First-principles data

Cu₈PdSc₃ (R-3m) was studied in r²SCAN, where its formation energy per atom equals -0.3 eV/atom. Within r²SCAN, ZrGe (Pnma) is found to have a formation energy per atom of -0.9 eV/atom. CdPb₃Se₄ (R-3m) was studied in vdW-DF3-opt2, where its formation energy per atom equals -0.5 eV/atom. Within r²SCAN, Mo3Sb7 (Im-3m) is found to have a formation energy per atom of 0.0 eV/atom. Ga2SnTe (I-42d) was studied in HSEsol, where its formation energy per atom equals -0.2 eV/atom. ZnCu₂GeTe₃S (Cm) was studied in r2SCANh, where its formation energy per atom equals -0.3 eV/atom. Within r2SCAN+rVV10, PdCuSbS₃ (P2₁2₁2₁) is found to have a formation energy per atom of -0.4 eV/atom. Within r²SCAN, Zn₃CoSc₄ (Im-3m) is found to have a formation energy per atom of -0.4 eV/atom. Within r²SCAN, PdTbSb₂ (P4/nmm) is found to have a formation energy per atom of -0.9 eV/atom. Sc₃AsSe₂ (C2/c) was studied in r²SCAN, where its formation energy per atom equals -1.8 eV/atom. Within r2SCAN+rVV10, α-WSnO₄ is found to have a formation energy per atom of -2.1 eV/atom. Experiment gives WSnO4 (phase not stated) a formation enthalpy of -1163 kJ/mol (298 K). CuIn3P2S2 (P-4m2) was studied in r2SCAN+rVV10, where its formation energy per atom equals -0.5 eV/atom.